DFT (r2SCAN) gives orthorhombic dinickel silicide in Pnma (Co2Si-type, b < a < c, uniaxial tension along [100], all other stress components relaxed) a lowest phonon frequency (over a small supercell's wavevectors without the translations, negative if imaginary, at 6.2% tensile strain) of 2.46 THz.
DFT (r2SCAN) predicts that cubic SrTiO3 (Pm-3m) doped with Ce on 6.25% of the Sr sites (1.0×10²¹ cm⁻³) (neutral dopants arranged periodically, fixed undoped r2SCAN cell, without spin-orbit interaction) (remark: the same calculation in HSE06 missed its lab check; forms that distort the whole host were lower) has a calculated change in the band gap (undoped host with as many electrons in jellium) of 0.088 eV, an optical effective mass (undoped host with as many electrons in jellium) of 0.740 m_e and a unscreened plasma energy (undoped host with as many electrons in jellium) of 1.40 eV.
DFT (r2SCAN) predicts that an In atom (bonded to 6 O; 3.77 Å from the defect) at an O vacancy holding one H (charge +1; as H on metal; the missing O was bonded to 1 In, 1 Ga and 1 Zn; nearest metals Ga at 1.8 Å, In at 2.1 Å, Zn at 2.3 Å, Ga at 3.1 Å and In at 3.7 Å) in amorphous 3:2:1 indium-gallium-zinc oxide (remark: such values missed their lab check, which had only other elements; a learned potential made the glass) has a quadrupole coupling C_Q of ¹¹⁵In of -101 MHz and a field-gradient asymmetry η of 0.41.
BEEF-vdW on rescaled rev-vdW-DF2 geometries gives O_ad on Ti5Si3(0001) (mixed Si/Ti termination) (2.1 O atoms per nm², energetically preferred site) (remark: the same calculation in rev-vdW-DF2 missed its lab check on pure metals) an adsorption energy (O taken from gaseous H2O minus H2, negative if exothermic) of -2.98 eV.
HSE06 on r2SCAN geometries gives an In atom (bonded to 5 O; 3.52 Å from the defect) at interstitial H (charge -1; as a hydroxyl; nearest metals Ga at 2.5 Å, In at 2.6 Å, In at 2.6 Å, Ga at 2.6 Å and In at 3.1 Å) in amorphous In-Ga-Zn oxide (In:Ga:Zn = 3:1:1) (remark: such values missed their lab check, which had only other elements; a learned potential made the glass; metals trap two of the electrons, and in HSE06 such forms are almost never as stable as charge +1) a quadrupole coupling C_Q of ¹¹⁵In of 249 MHz.
HSE06 on r2SCAN geometries gives an O atom (bonded to 1 In and 2 Zn; 2.89 Å from the defect) at interstitial H (charge +1; as a hydroxyl; nearest metals Zn at 2.3 Å, Zn at 2.4 Å, Zn at 2.8 Å, Zn at 2.9 Å and In at 2.9 Å) in amorphous 1:3:6 indium-gallium-zinc oxide (remark: such values missed their lab check; a learned potential made the glass) a quadrupole coupling C_Q of ¹⁷O of 5.50 MHz.
HSE06 on r2SCAN geometries gives an O atom (bonded to 2 Ga and 1 Zn at 1.86 to 1.92 Å) in amorphous 1:4:1 indium-gallium-zinc oxide (no defects, quench #4) (remark: such values missed their lab check; a learned potential made the glass) a quadrupole coupling C_Q of ¹⁷O of 5.62 MHz.
ωB97M-V/C-PCM//B3LYP-D4 predicts that the formation of Si(OH)4 and ZrF3(OH) from H2O and ZrF3(OSi(OH)3) in an aqueous medium (1 M undissociated species in pure water, implicit solvent only) (remark: checked against only a few measurements) has a Gibbs energy of reaction at 25 °C of 1.3 kJ/mol.
r2SCAN+rVV10 + transition-state theory with a kT/h prefactor gives an unbroken Si-O bond near the interface between amorphous SiO2 and β-Ga2O3(-201) (1.7 Å into the amorphous SiO2 from interface 1, total charge 0, reaction: Si-O + H2 → Si-H + H-O) (remark: one path at one site in one model; the bonds that change differ from those named; an end point may not be fully relaxed; more than one step, with one saddle converged; the reactants have a lower arrangement; not checked against measurements) a log10 of the zero-point-corrected forward rate per second (at 125 °C) of -2.3 and a log10 of the zero-point-corrected forward rate per second (at 400 °C) of 4.1.
PBEsol on HSE06 geometries gives a vacancy–indium defect pair (V_Ga–In_Ga) in wurtzite gallium(III) nitride (charge 0, spin 3/2, about Cs symmetry, nucleus: N with 3 Ga at 1.92 to 1.93 Å, 3.61 Å from the atom with the most spin, mean of 2 alike) an isotropic ¹⁴N hyperfine coupling a of 8.44 MHz, an axial ¹⁴N hyperfine coupling b (A∥ = a + 2b) of 9.62 MHz, a quadrupole coupling eQVzz/h of ¹⁴N of 2.41 MHz and a net spin on the atom (in its Voronoi cell) of 0.646 electrons.
rev-vdW-DF2 gives the reaction RuCp2* + H* → Ru(Cp)* + CpH* on Ru(10-15) precovered with 11.8 H per nm² (cell cross-section 1.69 nm^2) (remark: the barrier may be far too high, as the path may not begin at the reactant's lowest pose; the barrier may be too low, as DFT didn't follow the whole path; DFT didn't follow the whole path) a Ru-C distance in the transition state (breaking bond) of 2.16 Å, a C-H distance in the transition state (forming bond) of 1.55 Å, a magnitude of the transition state's imaginary frequency (rigid slab) of 889 cm-1, a net Bader charge on the adsorbate in the transition state of -0.45 e and a zero-point correction to the forward barrier of -0.09 eV.
DFT-PBEsol gives the band of the Hf-O stretch of O bonded to three Hf and Si (mixed with the skeletal bend at Si bonded to two Cl, two O and Si; one mode per cell) at the reacting site after the step O-H* + Si2Cl6 → O-Si(SiCl3)Cl2* + HCl (SiCl3 = trichlorosilyl) on OH-covered monoclinic HfO2(-111) (2.3 terminal OH nm⁻², 2.3 bridging OH nm⁻²) (supercell cross-section 1.3 nm²) (remark: not checked against measurements; the product may have lower forms; less sure, as it couples to atoms that were held) an infrared intensity (per cell, field normal to the surface) of 1.2 km/mol.